Simulation summary

α-aluminum(III) oxide, germanium incorporated on the aluminum sublattice next to interstitial oxygen, q = -1 / r²SCAN (remark: such values missed their lab check, which had only other elements) / initial-state Al 2p binding-energy shift from the perfect crystal (one atom 1.9 Å from the defect's centre) -0.06 eV / initial-state Al 2p binding-energy shift from the perfect crystal (one atom 2.3 Å from the defect's centre) -0.25 eV / initial-state Al 2p binding-energy shift from the perfect crystal (one atom 2.4 Å from the defect's centre) -0.24 eV / initial-state Al 2p binding-energy shift from the perfect crystal (one atom 3.1 Å from the defect's centre, the lower in value of 2 sorts there) -0.08 eV / initial-state Al 2p binding-energy shift from the perfect crystal (one atom 3.1 Å from the defect's centre, the higher in value of 2 sorts there) -0.02 eV
wurtzite AlN in P63mc, O on N's site next to S on N's site, charge 0 / r²SCAN (remark: such values missed their lab check, which had only other elements) / initial-state Al 2p binding-energy shift from the perfect crystal (one atom 3.5 Å from the defect's centre, the lower in value of 2 sorts there) 0.08 eV / initial-state Al 2p binding-energy shift from the perfect crystal (one atom 3.5 Å from the defect's centre, the higher in value of 2 sorts there) 0.24 eV / initial-state Al 2p binding-energy shift from the perfect crystal (one atom 3.6 Å from the defect's centre) -0.67 eV / initial-state Al 2p binding-energy shift from the perfect crystal (one atom 5.9 Å from the defect's centre) -0.28 eV